{"compound": "BN", "space_group": "F-43m", "system": "recoiling N atom, bonded to 4 B, 184-atom cell at 0 K, kicked along [1 0.08 0.09], 55° from pointing at a bonded neighbour, on a line that passes 0.5 Å from the N atom 3.6 Å ahead", "method": "r2SCAN molecular dynamics", "remark": "not checked against measurements", "E_stored (relaxed defects, E_PKA = 29.7 eV) [eV]": 15.45}
{"compound": "GaSb", "space_group": "F-43m", "system": "recoiling Ga atom, bonded to 4 Sb, 144-atom cell at 0 K, kicked along [0.34 0.92 -1], 49° from pointing at a bonded neighbour, on a line that passes 1.1 Å from the Ga atom 4.2 Å ahead, one trajectory after a recoil of 6.91 eV", "method": "RPBE on r2SCAN geometries", "remark": "not checked against measurements", "total formation energy of the relaxed residual defects [eV]": 3.14}